[transition-state theory on r²SCAN+rVV10] amorphous SiO2 with 4.1 OH per nm², tetrakis(dimethylamido)hafnium adsorbed on a full inhibitor layer of HCOOH (bound by HCOOH + OH* → CHO2* + H2O; 4.1 per nm²), 1.45 nm² cell (remark: not checked against measurements; one patch of a glass that a learned potential made; the slab has a lower form; with estimated vibrations): log10 k_des (k_des in s⁻¹) for desorption of the intact molecule at 150 °C = 12.7